Computed values

Ba2ScTaS6 in R-3, (11-20) surface, 3.5 Å film / HSE06 / electron affinity (EA) 5.0 eV